Relaxed structures from a DFT study of an adlayer of CN on Al-terminated NiAl(100)

They can include metastable forms and reference structures, such as a clean host or a free molecule. Learned potentials proposed many of the starting structures, and made any amorphous part.

A slab (Al48C8N8Ni36), relaxed in rev-vdW-DF2 with the first 48 atoms held:
100
Lattice="10.3862 0 0 -3.9947 9.5872 0 0 0 25" pbc="T T F"
Al 1.997 0.4 6
Al 5.992 1.198 6
Al -0.399 1.997 6
Al 3.595 2.796 6
Al 7.59 3.595 6
Al 1.198 4.394 6
Al 5.193 5.193 6
Al -1.198 5.992 6
Al 2.796 6.791 6
Al 6.791 7.59 6
Al 0.399 8.389 6
Al 4.394 9.188 6
Ni 0 0 7.44
Ni 3.995 0.799 7.44
Ni 7.989 1.598 7.44
Ni 1.598 2.397 7.44
Ni 5.593 3.196 7.44
Ni -0.799 3.995 7.44
Ni 3.196 4.794 7.44
Ni 7.19 5.593 7.44
Ni 0.799 6.392 7.44
Ni 4.794 7.19 7.44
Ni -1.598 7.989 7.44
Ni 2.397 8.788 7.44
Al 1.997 0.4 8.881
Al 5.992 1.198 8.881
Al -0.399 1.997 8.881
Al 3.595 2.796 8.881
Al 7.59 3.595 8.881
Al 1.198 4.394 8.881
Al 5.193 5.193 8.881
Al -1.198 5.992 8.881
Al 2.796 6.791 8.881
Al 6.791 7.59 8.881
Al 0.399 8.389 8.881
Al 4.394 9.188 8.881
Ni 0 0 10.321
Ni 3.995 0.799 10.321
Ni 7.989 1.598 10.321
Ni 1.598 2.397 10.321
Ni 5.593 3.196 10.321
Ni -0.799 3.995 10.321
Ni 3.196 4.794 10.321
Ni 7.19 5.593 10.321
Ni 0.799 6.392 10.321
Ni 4.794 7.19 10.321
Ni -1.598 7.989 10.321
Ni 2.397 8.788 10.321
Al 1.986 0.408 11.72
Al 6.01 1.198 11.727
Al -0.41 1.994 11.749
Al 3.583 2.789 11.714
Al 7.601 3.587 11.729
Al 1.188 4.387 11.729
Al 5.187 5.197 11.714
Al -1.194 5.979 11.724
Al 2.802 6.798 11.727
Al 6.79 7.607 11.717
Al 0.413 8.38 11.727
Al 4.396 9.199 11.743
Ni 4.02 0.793 13.138
Ni 3.183 4.798 13.144
Ni 7.18 5.621 13.146
Ni -1.593 7.979 13.136
Ni -0.009 0.038 13.22
Ni 8.019 1.608 13.238
Ni 1.541 2.391 13.197
Ni 5.576 3.184 13.15
Ni -0.789 3.951 13.216
Ni 0.823 6.373 13.198
Ni 4.801 7.199 13.168
Ni 2.416 8.79 13.225
Al 2.078 0.362 14.505
Al 3.549 2.814 14.503
Al 7.518 3.661 14.521
Al 5.192 5.175 14.533
Al -1.163 5.98 14.526
Al 6.779 7.61 14.547
Al 6.003 1.187 14.576
Al 1.205 4.402 14.585
Al 2.776 6.807 14.579
Al 0.4 8.381 14.559
Al 4.393 9.175 14.607
Al -0.41 1.997 14.869
C 4.526 2.183 16.18
C 3.795 6.105 16.2
C -2.175 6.622 16.175
C 0.873 1.168 16.265
C 8.731 2.874 16.279
N 1.862 0.551 16.477
N 5.485 1.558 16.475
N 7.784 3.551 16.501
C 1.248 4.291 16.532
N 4.736 5.441 16.476
N 7.254 7.255 16.461
C 0.606 8.104 16.475
C 4.438 9.235 16.551
N 0.816 7.8 17.584
N 1.265 4.108 17.686
N 4.524 9.353 17.71

A slab (Al48C8N8Ni36), relaxed in rev-vdW-DF2 with the first 48 atoms held:
100
Lattice="10.3862 0 0 -3.9947 9.5872 0 0 0 25" pbc="T T F"
Al 1.997 0.4 6
Al 5.992 1.198 6
Al -0.399 1.997 6
Al 3.595 2.796 6
Al 7.59 3.595 6
Al 1.198 4.394 6
Al 5.193 5.193 6
Al -1.198 5.992 6
Al 2.796 6.791 6
Al 6.791 7.59 6
Al 0.399 8.389 6
Al 4.394 9.188 6
Ni 0 0 7.44
Ni 3.995 0.799 7.44
Ni 7.989 1.598 7.44
Ni 1.598 2.397 7.44
Ni 5.593 3.196 7.44
Ni -0.799 3.995 7.44
Ni 3.196 4.794 7.44
Ni 7.19 5.593 7.44
Ni 0.799 6.392 7.44
Ni 4.794 7.19 7.44
Ni -1.598 7.989 7.44
Ni 2.397 8.788 7.44
Al 1.997 0.4 8.881
Al 5.992 1.198 8.881
Al -0.399 1.997 8.881
Al 3.595 2.796 8.881
Al 7.59 3.595 8.881
Al 1.198 4.394 8.881
Al 5.193 5.193 8.881
Al -1.198 5.992 8.881
Al 2.796 6.791 8.881
Al 6.791 7.59 8.881
Al 0.399 8.389 8.881
Al 4.394 9.188 8.881
Ni 0 0 10.321
Ni 3.995 0.799 10.321
Ni 7.989 1.598 10.321
Ni 1.598 2.397 10.321
Ni 5.593 3.196 10.321
Ni -0.799 3.995 10.321
Ni 3.196 4.794 10.321
Ni 7.19 5.593 10.321
Ni 0.799 6.392 10.321
Ni 4.794 7.19 10.321
Ni -1.598 7.989 10.321
Ni 2.397 8.788 10.321
Al 1.992 0.403 11.713
Al 5.994 1.197 11.733
Al -0.401 1.999 11.733
Al 3.6 2.793 11.713
Al 7.597 3.59 11.735
Al 1.191 4.399 11.735
Al 5.188 5.197 11.713
Al -1.197 5.991 11.733
Al 2.794 6.792 11.733
Al 6.796 7.587 11.713
Al 0.407 8.384 11.735
Al 4.386 9.193 11.735
Ni 3.986 0.801 13.157
Ni 7.989 1.598 13.221
Ni 1.607 2.396 13.157
Ni 5.587 3.204 13.157
Ni -0.799 3.995 13.221
Ni 3.2 4.786 13.157
Ni 7.181 5.595 13.157
Ni 0.799 6.392 13.221
Ni 4.802 7.189 13.157
Ni -1.603 7.997 13.157
Ni 2.397 8.789 13.221
Ni -3.99 9.58 13.157
Al 2.015 0.388 14.546
Al 3.576 2.809 14.546
Al 5.211 5.181 14.546
Al 6.772 7.603 14.546
Al 6.016 1.183 14.573
Al -0.424 2.014 14.573
Al 7.581 3.601 14.583
Al 1.206 4.389 14.583
Al -1.175 5.976 14.573
Al 2.771 6.808 14.573
Al 0.391 8.395 14.583
Al 4.402 9.183 14.583
C 0.59 1.338 16.202
C 5 1.86 16.202
C 3.786 6.131 16.203
C -2.19 6.654 16.203
N 1.551 0.698 16.463
N 4.04 2.5 16.463
C 7.665 3.547 16.522
C 1.121 4.447 16.522
N 4.747 5.491 16.463
N 7.235 7.294 16.463
C 0.475 8.339 16.522
C 4.317 9.24 16.522
N 7.753 3.491 17.686
N 1.035 4.507 17.685
N 0.562 8.283 17.686
N 4.231 9.3 17.685

A slab (Al48C8N8Ni36), relaxed in rev-vdW-DF2 with the first 48 atoms held:
100
Lattice="10.3862 0 0 -3.9947 9.5872 0 0 0 25" pbc="T T F"
Al 1.997 0.4 6
Al 5.992 1.198 6
Al -0.399 1.997 6
Al 3.595 2.796 6
Al 7.59 3.595 6
Al 1.198 4.394 6
Al 5.193 5.193 6
Al -1.198 5.992 6
Al 2.796 6.791 6
Al 6.791 7.59 6
Al 0.399 8.389 6
Al 4.394 9.188 6
Ni 0 0 7.44
Ni 3.995 0.799 7.44
Ni 7.989 1.598 7.44
Ni 1.598 2.397 7.44
Ni 5.593 3.196 7.44
Ni -0.799 3.995 7.44
Ni 3.196 4.794 7.44
Ni 7.19 5.593 7.44
Ni 0.799 6.392 7.44
Ni 4.794 7.19 7.44
Ni -1.598 7.989 7.44
Ni 2.397 8.788 7.44
Al 1.997 0.4 8.881
Al 5.992 1.198 8.881
Al -0.399 1.997 8.881
Al 3.595 2.796 8.881
Al 7.59 3.595 8.881
Al 1.198 4.394 8.881
Al 5.193 5.193 8.881
Al -1.198 5.992 8.881
Al 2.796 6.791 8.881
Al 6.791 7.59 8.881
Al 0.399 8.389 8.881
Al 4.394 9.188 8.881
Ni 0 0 10.321
Ni 3.995 0.799 10.321
Ni 7.989 1.598 10.321
Ni 1.598 2.397 10.321
Ni 5.593 3.196 10.321
Ni -0.799 3.995 10.321
Ni 3.196 4.794 10.321
Ni 7.19 5.593 10.321
Ni 0.799 6.392 10.321
Ni 4.794 7.19 10.321
Ni -1.598 7.989 10.321
Ni 2.397 8.788 10.321
Al 1.995 0.404 11.719
Al 5.989 1.196 11.721
Al -0.402 1.997 11.732
Al 3.587 2.796 11.722
Al 7.593 3.597 11.724
Al 1.193 4.392 11.745
Al 5.179 5.207 11.718
Al -1.192 5.985 11.73
Al 2.802 6.793 11.746
Al 6.793 7.587 11.714
Al 0.419 8.379 11.733
Al 4.393 9.191 11.73
Ni 3.989 0.797 13.138
Ni 5.571 3.215 13.136
Ni 7.178 5.6 13.146
Ni -1.59 7.985 13.134
Ni 7.986 1.6 13.157
Ni 1.591 2.392 13.219
Ni -0.806 3.981 13.22
Ni 3.19 4.792 13.186
Ni 0.817 6.377 13.225
Ni 4.809 7.2 13.197
Ni 2.416 8.792 13.243
Ni 6.391 9.582 13.157
Al 2.003 0.387 14.546
Al 6.005 1.199 14.533
Al 6.801 7.609 14.548
Al -0.391 2.01 14.587
Al 3.574 2.795 14.566
Al 7.574 3.599 14.553
Al 1.197 4.379 14.617
Al 5.217 5.179 14.555
Al -1.172 5.973 14.56
Al 2.754 6.819 14.616
Al 0.367 8.402 14.568
Al 4.389 9.173 14.589
C 9.3 0.999 16.212
C 5.047 1.885 16.187
C 3.785 6.134 16.226
C -2.193 6.618 16.195
N 8.663 0.043 16.511
C 1.895 0.485 16.483
N 4.11 2.55 16.469
C 7.59 3.574 16.497
C 1.038 4.4 16.549
N 4.751 5.498 16.473
N 7.223 7.239 16.466
C 0.767 8.249 16.469
N 1.231 8.094 17.531
N 1.746 0.602 17.635
N 7.608 3.53 17.664
N 0.862 4.435 17.703

A slab (Al48C9N9Ni36), relaxed in rev-vdW-DF2 with the first 48 atoms held:
102
Lattice="10.3862 0 0 -3.9947 9.5872 0 0 0 25" pbc="T T F"
Al 1.997 0.4 6
Al 5.992 1.198 6
Al -0.399 1.997 6
Al 3.595 2.796 6
Al 7.59 3.595 6
Al 1.198 4.394 6
Al 5.193 5.193 6
Al -1.198 5.992 6
Al 2.796 6.791 6
Al 6.791 7.59 6
Al 0.399 8.389 6
Al 4.394 9.188 6
Ni 0 0 7.44
Ni 3.995 0.799 7.44
Ni 7.989 1.598 7.44
Ni 1.598 2.397 7.44
Ni 5.593 3.196 7.44
Ni -0.799 3.995 7.44
Ni 3.196 4.794 7.44
Ni 7.19 5.593 7.44
Ni 0.799 6.392 7.44
Ni 4.794 7.19 7.44
Ni -1.598 7.989 7.44
Ni 2.397 8.788 7.44
Al 1.997 0.4 8.881
Al 5.992 1.198 8.881
Al -0.399 1.997 8.881
Al 3.595 2.796 8.881
Al 7.59 3.595 8.881
Al 1.198 4.394 8.881
Al 5.193 5.193 8.881
Al -1.198 5.992 8.881
Al 2.796 6.791 8.881
Al 6.791 7.59 8.881
Al 0.399 8.389 8.881
Al 4.394 9.188 8.881
Ni 0 0 10.321
Ni 3.995 0.799 10.321
Ni 7.989 1.598 10.321
Ni 1.598 2.397 10.321
Ni 5.593 3.196 10.321
Ni -0.799 3.995 10.321
Ni 3.196 4.794 10.321
Ni 7.19 5.593 10.321
Ni 0.799 6.392 10.321
Ni 4.794 7.19 10.321
Ni -1.598 7.989 10.321
Ni 2.397 8.788 10.321
Al 2.002 0.398 11.726
Al 5.996 1.195 11.732
Al -0.4 1.997 11.723
Al 3.596 2.801 11.727
Al 7.586 3.599 11.726
Al 1.206 4.406 11.724
Al 5.187 5.193 11.729
Al -1.194 5.994 11.727
Al 2.793 6.786 11.744
Al 6.787 7.592 11.731
Al 0.403 8.383 11.729
Al 4.389 9.18 11.729
Ni 3.986 0.799 13.146
Ni 1.611 2.384 13.14
Ni -0.815 4.001 13.14
Ni 7.195 5.584 13.146
Ni 0.016 0.009 13.176
Ni 7.992 1.616 13.176
Ni 5.601 3.202 13.187
Ni 3.189 4.823 13.203
Ni 0.829 6.396 13.203
Ni 4.756 7.178 13.182
Ni -1.595 7.999 13.187
Ni 2.401 8.749 13.182
Al 5.969 1.154 14.538
Al 1.148 4.318 14.516
Al 6.759 7.551 14.538
Al 4.442 9.259 14.53
Al 1.945 0.329 14.639
Al -0.396 2.001 14.564
Al 3.621 2.819 14.553
Al 7.546 3.519 14.638
Al 5.21 5.181 14.572
Al -1.186 6.024 14.552
Al 0.382 8.4 14.572
Al 2.799 6.796 14.847
C 2.664 1.414 16.181
C 8.271 4.601 16.181
C 1.971 5.552 16.249
C 3.628 8.036 16.25
C 6.294 1.741 16.367
C -3.207 8.077 16.366
C -0.385 2.017 16.499
N 3.299 2.374 16.455
N 1.326 4.583 16.46
C 5.143 5.303 16.508
N -1.473 5.556 16.455
C 0.522 8.382 16.508
N 4.273 9.002 16.471
N 6.61 2.322 17.333
N -2.791 8.594 17.331
N -0.362 2.053 17.665
N 4.999 5.475 17.655
N 0.74 8.31 17.654

A slab (Al48C9N9Ni36), relaxed in rev-vdW-DF2 with the first 48 atoms held:
102
Lattice="10.3862 0 0 -3.9947 9.5872 0 0 0 25" pbc="T T F"
Al 1.997 0.4 6
Al 5.992 1.198 6
Al -0.399 1.997 6
Al 3.595 2.796 6
Al 7.59 3.595 6
Al 1.198 4.394 6
Al 5.193 5.193 6
Al -1.198 5.992 6
Al 2.796 6.791 6
Al 6.791 7.59 6
Al 0.399 8.389 6
Al 4.394 9.188 6
Ni 0 0 7.44
Ni 3.995 0.799 7.44
Ni 7.989 1.598 7.44
Ni 1.598 2.397 7.44
Ni 5.593 3.196 7.44
Ni -0.799 3.995 7.44
Ni 3.196 4.794 7.44
Ni 7.19 5.593 7.44
Ni 0.799 6.392 7.44
Ni 4.794 7.19 7.44
Ni -1.598 7.989 7.44
Ni 2.397 8.788 7.44
Al 1.997 0.4 8.881
Al 5.992 1.198 8.881
Al -0.399 1.997 8.881
Al 3.595 2.796 8.881
Al 7.59 3.595 8.881
Al 1.198 4.394 8.881
Al 5.193 5.193 8.881
Al -1.198 5.992 8.881
Al 2.796 6.791 8.881
Al 6.791 7.59 8.881
Al 0.399 8.389 8.881
Al 4.394 9.188 8.881
Ni 0 0 10.321
Ni 3.995 0.799 10.321
Ni 7.989 1.598 10.321
Ni 1.598 2.397 10.321
Ni 5.593 3.196 10.321
Ni -0.799 3.995 10.321
Ni 3.196 4.794 10.321
Ni 7.19 5.593 10.321
Ni 0.799 6.392 10.321
Ni 4.794 7.19 10.321
Ni -1.598 7.989 10.321
Ni 2.397 8.788 10.321
Al 1.997 0.4 11.722
Al 5.989 1.202 11.723
Al -0.406 1.996 11.727
Al 3.599 2.807 11.726
Al 7.584 3.596 11.729
Al 1.202 4.395 11.734
Al 5.193 5.193 11.742
Al -1.202 5.991 11.734
Al 2.802 6.79 11.729
Al 6.787 7.58 11.726
Al 0.407 8.391 11.727
Al 4.397 9.184 11.723
Ni 10.377 0.012 13.148
Ni 4.004 0.787 13.148
Ni 7.997 1.591 13.157
Ni 1.576 2.389 13.17
Ni 5.582 3.229 13.194
Ni -0.806 3.976 13.176
Ni 3.231 4.806 13.188
Ni 7.155 5.58 13.188
Ni 0.806 6.41 13.176
Ni 4.804 7.157 13.193
Ni -1.576 7.997 13.17
Ni 2.389 8.795 13.157
Al 6.012 1.233 14.538
Al 3.539 2.727 14.522
Al 1.223 4.438 14.543
Al -1.223 5.948 14.543
Al 6.847 7.659 14.522
Al 4.374 9.153 14.538
Al 1.997 0.4 14.564
Al 7.603 3.579 14.571
Al 2.783 6.807 14.57
Al -0.343 2.07 14.653
Al 0.343 8.316 14.654
Al 5.193 5.193 14.846
C 9.293 0.976 16.177
C 4.375 3.944 16.248
C 6.012 6.443 16.248
C 1.094 9.41 16.177
N 8.643 0.026 16.448
N 5.739 0.773 16.448
C 0.809 3.861 16.357
C -0.809 6.524 16.358
C 1.998 0.4 16.498
N 3.736 2.972 16.464
C 7.504 3.671 16.508
C 2.884 6.713 16.508
N 6.651 7.415 16.464
N 0.39 3.315 17.305
N -0.389 7.07 17.305
N 1.999 0.4 17.665
N 7.314 3.801 17.653
N 3.078 6.581 17.652

A slab (Al48C9N9Ni36), relaxed in rev-vdW-DF2 with the first 48 atoms held:
102
Lattice="10.3862 0 0 -3.9947 9.5872 0 0 0 25" pbc="T T F"
Al 1.997 0.4 6
Al 5.992 1.198 6
Al -0.399 1.997 6
Al 3.595 2.796 6
Al 7.59 3.595 6
Al 1.198 4.394 6
Al 5.193 5.193 6
Al -1.198 5.992 6
Al 2.796 6.791 6
Al 6.791 7.59 6
Al 0.399 8.389 6
Al 4.394 9.188 6
Ni 0 0 7.44
Ni 3.995 0.799 7.44
Ni 7.989 1.598 7.44
Ni 1.598 2.397 7.44
Ni 5.593 3.196 7.44
Ni -0.799 3.995 7.44
Ni 3.196 4.794 7.44
Ni 7.19 5.593 7.44
Ni 0.799 6.392 7.44
Ni 4.794 7.19 7.44
Ni -1.598 7.989 7.44
Ni 2.397 8.788 7.44
Al 1.997 0.4 8.881
Al 5.992 1.198 8.881
Al -0.399 1.997 8.881
Al 3.595 2.796 8.881
Al 7.59 3.595 8.881
Al 1.198 4.394 8.881
Al 5.193 5.193 8.881
Al -1.198 5.992 8.881
Al 2.796 6.791 8.881
Al 6.791 7.59 8.881
Al 0.399 8.389 8.881
Al 4.394 9.188 8.881
Ni 0 0 10.321
Ni 3.995 0.799 10.321
Ni 7.989 1.598 10.321
Ni 1.598 2.397 10.321
Ni 5.593 3.196 10.321
Ni -0.799 3.995 10.321
Ni 3.196 4.794 10.321
Ni 7.19 5.593 10.321
Ni 0.799 6.392 10.321
Ni 4.794 7.19 10.321
Ni -1.598 7.989 10.321
Ni 2.397 8.788 10.321
Al 1.997 0.398 11.735
Al 5.996 1.205 11.73
Al -0.401 1.994 11.726
Al 3.595 2.796 11.728
Al 7.589 3.594 11.735
Al 1.203 4.4 11.73
Al 5.191 5.19 11.726
Al -1.199 5.992 11.728
Al 2.796 6.79 11.735
Al 6.795 7.596 11.73
Al 0.397 8.386 11.726
Al 4.394 9.187 11.728
Ni 3.981 0.798 13.146
Ni 1.603 2.384 13.146
Ni -0.812 3.994 13.146
Ni 7.195 5.58 13.146
Ni 4.78 7.19 13.146
Ni 2.401 8.775 13.146
Ni 0.011 0.008 13.196
Ni 7.993 1.611 13.196
Ni 5.603 3.204 13.196
Ni 3.199 4.807 13.196
Ni 0.81 6.399 13.196
Ni -1.594 8.002 13.196
Al 5.958 1.147 14.539
Al 1.164 4.342 14.539
Al 6.756 7.538 14.539
Al -0.401 1.996 14.569
Al 3.615 2.826 14.558
Al 5.192 5.191 14.57
Al -1.179 6.021 14.558
Al 0.398 8.387 14.57
Al 4.414 9.217 14.558
Al 1.942 0.317 14.675
Al 7.535 3.513 14.674
Al 2.741 6.709 14.675
C 2.686 1.431 16.186
C 8.278 4.627 16.186
C 3.485 7.822 16.186
C 6.356 1.741 16.352
C 1.563 4.938 16.351
C -3.231 8.133 16.352
C -0.321 2.11 16.5
N 3.325 2.388 16.46
C 5.271 5.305 16.5
N -1.468 5.584 16.46
C 0.477 8.5 16.5
N 4.124 8.78 16.46
N 6.747 2.321 17.293
N 1.954 5.519 17.291
N -2.84 8.714 17.292
N -0.226 2.243 17.657
N 5.365 5.437 17.657
N 0.57 8.632 17.657

A slab (Al48C9N9Ni36), relaxed in rev-vdW-DF2 with the first 48 atoms held:
102
Lattice="10.3862 0 0 -3.9947 9.5872 0 0 0 25" pbc="T T F"
Al 1.997 0.4 6
Al 5.992 1.198 6
Al -0.399 1.997 6
Al 3.595 2.796 6
Al 7.59 3.595 6
Al 1.198 4.394 6
Al 5.193 5.193 6
Al -1.198 5.992 6
Al 2.796 6.791 6
Al 6.791 7.59 6
Al 0.399 8.389 6
Al 4.394 9.188 6
Ni 0 0 7.44
Ni 3.995 0.799 7.44
Ni 7.989 1.598 7.44
Ni 1.598 2.397 7.44
Ni 5.593 3.196 7.44
Ni -0.799 3.995 7.44
Ni 3.196 4.794 7.44
Ni 7.19 5.593 7.44
Ni 0.799 6.392 7.44
Ni 4.794 7.19 7.44
Ni -1.598 7.989 7.44
Ni 2.397 8.788 7.44
Al 1.997 0.4 8.881
Al 5.992 1.198 8.881
Al -0.399 1.997 8.881
Al 3.595 2.796 8.881
Al 7.59 3.595 8.881
Al 1.198 4.394 8.881
Al 5.193 5.193 8.881
Al -1.198 5.992 8.881
Al 2.796 6.791 8.881
Al 6.791 7.59 8.881
Al 0.399 8.389 8.881
Al 4.394 9.188 8.881
Ni 0 0 10.321
Ni 3.995 0.799 10.321
Ni 7.989 1.598 10.321
Ni 1.598 2.397 10.321
Ni 5.593 3.196 10.321
Ni -0.799 3.995 10.321
Ni 3.196 4.794 10.321
Ni 7.19 5.593 10.321
Ni 0.799 6.392 10.321
Ni 4.794 7.19 10.321
Ni -1.598 7.989 10.321
Ni 2.397 8.788 10.321
Al 1.996 0.397 11.726
Al 5.988 1.197 11.725
Al -0.404 1.99 11.734
Al 3.596 2.802 11.732
Al 7.588 3.593 11.726
Al 1.198 4.393 11.735
Al 5.195 5.196 11.734
Al -1.194 5.995 11.732
Al 2.798 6.793 11.727
Al 6.791 7.586 11.725
Al 0.402 8.392 11.734
Al 4.397 9.193 11.723
Ni 10.379 0.003 13.166
Ni 3.997 0.789 13.153
Ni 7.995 1.592 13.167
Ni 1.581 2.384 13.175
Ni 5.593 3.21 13.188
Ni -0.805 3.974 13.174
Ni 3.211 4.809 13.182
Ni 7.18 5.591 13.153
Ni 0.808 6.412 13.183
Ni 4.804 7.186 13.159
Ni -1.585 7.995 13.188
Ni 2.389 8.796 13.159
Al 3.557 2.756 14.547
Al -1.221 5.941 14.547
Al 4.371 9.153 14.548
Al 1.994 0.396 14.568
Al 6.004 1.237 14.554
Al 7.588 3.591 14.569
Al 1.228 4.438 14.553
Al 2.8 6.797 14.57
Al 6.821 7.616 14.554
Al -0.342 2.083 14.669
Al 5.14 5.112 14.67
Al 0.345 8.309 14.669
C 9.307 0.976 16.187
C 5.866 6.227 16.189
C 1.095 9.407 16.189
N 8.667 0.017 16.45
C 3.956 3.325 16.364
C 0.834 3.85 16.363
C -0.851 6.528 16.363
C 2.035 0.435 16.501
N 5.737 0.775 16.455
C 7.604 3.643 16.501
C 2.818 6.823 16.503
N 6.498 7.191 16.455
N 0.451 3.278 17.311
N 4.335 3.89 17.317
N -0.477 7.096 17.317
N 2.083 0.466 17.668
N 7.609 3.691 17.669
N 2.856 6.88 17.67

A slab (Al48C10N10Ni36), relaxed in rev-vdW-DF2 with the first 48 atoms held:
104
Lattice="10.3862 0 0 -3.9947 9.5872 0 0 0 25" pbc="T T F"
Al 1.997 0.4 6
Al 5.992 1.198 6
Al -0.399 1.997 6
Al 3.595 2.796 6
Al 7.59 3.595 6
Al 1.198 4.394 6
Al 5.193 5.193 6
Al -1.198 5.992 6
Al 2.796 6.791 6
Al 6.791 7.59 6
Al 0.399 8.389 6
Al 4.394 9.188 6
Ni 0 0 7.44
Ni 3.995 0.799 7.44
Ni 7.989 1.598 7.44
Ni 1.598 2.397 7.44
Ni 5.593 3.196 7.44
Ni -0.799 3.995 7.44
Ni 3.196 4.794 7.44
Ni 7.19 5.593 7.44
Ni 0.799 6.392 7.44
Ni 4.794 7.19 7.44
Ni -1.598 7.989 7.44
Ni 2.397 8.788 7.44
Al 1.997 0.4 8.881
Al 5.992 1.198 8.881
Al -0.399 1.997 8.881
Al 3.595 2.796 8.881
Al 7.59 3.595 8.881
Al 1.198 4.394 8.881
Al 5.193 5.193 8.881
Al -1.198 5.992 8.881
Al 2.796 6.791 8.881
Al 6.791 7.59 8.881
Al 0.399 8.389 8.881
Al 4.394 9.188 8.881
Ni 0 0 10.321
Ni 3.995 0.799 10.321
Ni 7.989 1.598 10.321
Ni 1.598 2.397 10.321
Ni 5.593 3.196 10.321
Ni -0.799 3.995 10.321
Ni 3.196 4.794 10.321
Ni 7.19 5.593 10.321
Ni 0.799 6.392 10.321
Ni 4.794 7.19 10.321
Ni -1.598 7.989 10.321
Ni 2.397 8.788 10.321
Al 5.985 1.206 11.729
Al -0.409 1.962 11.711
Al 3.581 2.811 11.719
Al 7.591 3.592 11.742
Al 1.185 4.409 11.732
Al 5.189 5.196 11.714
Al 2.816 6.802 11.697
Al 6.834 7.579 11.745
Al 0.375 8.394 11.735
Al 4.41 9.206 11.721
Al 2.003 0.37 11.758
Al -1.185 5.999 11.821
Ni -0.745 3.899 13.115
Ni 7.147 5.558 13.137
Ni 0.917 6.461 13.107
Ni 4.787 7.223 13.15
Ni 0.005 0.005 13.179
Ni 3.974 0.847 13.185
Ni 7.96 1.609 13.222
Ni 1.567 2.417 13.155
Ni 5.597 3.222 13.165
Ni 3.132 4.798 13.153
Ni 2.459 8.808 13.164
Ni -1.548 7.872 13.414
Al 3.613 2.787 14.543
Al 5.104 5.254 14.511
Al 6.708 7.591 14.524
Al 0.516 8.485 14.509
Al 1.992 0.39 14.57
Al 5.982 1.2 14.569
Al -0.41 1.935 14.601
Al 2.833 6.836 14.555
Al 4.382 9.22 14.591
Al 1.132 4.559 14.719
Al 7.425 3.542 14.774
C -1.232 4.48 14.847
N -0.489 5.244 15.56
Al -1.167 6.942 15.828
C 2.221 3.691 16.196
C 5.857 4.567 16.239
N 3.205 3.078 16.428
N 0.341 8.028 16.382
C 1.986 0.437 16.505
C 5.928 1.131 16.501
C -0.511 2.298 16.504
C 2.982 6.475 16.459
C 7.105 7.225 16.455
C 4.688 9.033 16.495
N 6.749 3.91 16.643
N -2.49 6.855 17.253
N -0.615 2.686 17.601
N 3.082 6.101 17.562
C 0.492 8.004 17.582
N 5.064 8.788 17.573
N 2.024 0.391 17.67
N 5.835 1.025 17.66

A slab (Al48C10N10Ni36), relaxed in rev-vdW-DF2 with the first 48 atoms held:
104
Lattice="10.3862 0 0 -3.9947 9.5872 0 0 0 25" pbc="T T F"
Al 1.997 0.4 6
Al 5.992 1.198 6
Al -0.399 1.997 6
Al 3.595 2.796 6
Al 7.59 3.595 6
Al 1.198 4.394 6
Al 5.193 5.193 6
Al -1.198 5.992 6
Al 2.796 6.791 6
Al 6.791 7.59 6
Al 0.399 8.389 6
Al 4.394 9.188 6
Ni 0 0 7.44
Ni 3.995 0.799 7.44
Ni 7.989 1.598 7.44
Ni 1.598 2.397 7.44
Ni 5.593 3.196 7.44
Ni -0.799 3.995 7.44
Ni 3.196 4.794 7.44
Ni 7.19 5.593 7.44
Ni 0.799 6.392 7.44
Ni 4.794 7.19 7.44
Ni -1.598 7.989 7.44
Ni 2.397 8.788 7.44
Al 1.997 0.4 8.881
Al 5.992 1.198 8.881
Al -0.399 1.997 8.881
Al 3.595 2.796 8.881
Al 7.59 3.595 8.881
Al 1.198 4.394 8.881
Al 5.193 5.193 8.881
Al -1.198 5.992 8.881
Al 2.796 6.791 8.881
Al 6.791 7.59 8.881
Al 0.399 8.389 8.881
Al 4.394 9.188 8.881
Ni 0 0 10.321
Ni 3.995 0.799 10.321
Ni 7.989 1.598 10.321
Ni 1.598 2.397 10.321
Ni 5.593 3.196 10.321
Ni -0.799 3.995 10.321
Ni 3.196 4.794 10.321
Ni 7.19 5.593 10.321
Ni 0.799 6.392 10.321
Ni 4.794 7.19 10.321
Ni -1.598 7.989 10.321
Ni 2.397 8.788 10.321
Al 1.974 0.429 11.738
Al 5.979 1.188 11.746
Al -0.416 1.949 11.714
Al 3.55 2.794 11.728
Al 7.538 3.568 11.707
Al 1.171 4.399 11.741
Al 5.221 5.195 11.73
Al 2.871 6.817 11.688
Al 6.813 7.565 11.749
Al 0.396 8.409 11.725
Al 4.409 9.197 11.747
Al -1.138 6.027 11.788
Ni -0.89 3.88 13.073
Ni 3.182 4.81 13.116
Ni 1.012 6.491 13.054
Ni -1.612 8.079 13.129
Ni 10.382 0.004 13.245
Ni 3.946 0.788 13.208
Ni 1.476 2.454 13.234
Ni 5.518 3.169 13.157
Ni 4.828 7.223 13.21
Ni 2.437 8.799 13.213
Ni 7.971 1.567 13.266
Ni 7.395 5.565 13.316
C -1.572 5.079 14.424
Al 3.555 2.789 14.537
Al 5.152 5.222 14.491
Al 1.99 0.4 14.613
Al 5.91 1.125 14.595
Al 7.425 3.435 14.635
Al 0.964 4.624 14.569
Al 2.837 6.81 14.58
Al 6.845 7.577 14.572
Al 0.367 8.315 14.555
Al 4.397 9.159 14.637
Al -0.434 1.959 14.711
N -0.756 5.367 15.37
C 2.137 3.916 16.101
C 5.984 4.453 16.157
N 3.099 3.288 16.387
N 7.144 7.185 16.429
C 5.71 1.058 16.53
C 3.234 6.613 16.486
C 0.373 7.722 16.522
C 4.708 9.432 16.541
C 2.013 0.434 16.561
C -0.524 2.795 16.633
N 6.939 3.878 16.567
Al -0.951 5.503 17.204
C -2.619 6.579 17.21
N -0.606 3.651 17.441
N 0.209 6.975 17.417
N 9.022 0.154 17.622
N 3.597 6.397 17.575
N 2.025 0.417 17.728
N 5.493 0.94 17.671
